With r²SCAN+rVV10, we obtain for the Os(0001)–Ta₂C(011̄1) (anti-CdI2 structure) interface a W_sep of 4.78 J m-2, a work of adhesion (limited to the metal's work of cohesion) of 4.78 J m-2, an equilibrium contact angle of 72 degrees and an interface distance d_int of 2.22 angstrom. With r²SCAN with HSE06 band edges, we obtain for Au₃Pt/a-Al₂O₃ (remark: a learned potential made the glass; doubtful) a hole injection barrier of 3.172 eV. With DFT-r2SCAN, we obtain for Ta2Si on Si(001), with segregated Se a specific interfacial energy of 1.37 J m-2. With r²SCAN+rVV10 with HSE06 band edges, we obtain for monolayer Sb2Te3 on Sb(01-12) (remark: this method failed a lab check: a barrier's change between two contacts, against spectra) an electron injection barrier of -0.159 eV and a hole injection barrier of 0.893 eV.